We ran LDA on Al3 Co1 Ni2 (P4/mmm, #123) (+2% biaxial strain in the (001) plane) and found that its theoretical VBM–CBM gap is 0.00 eV.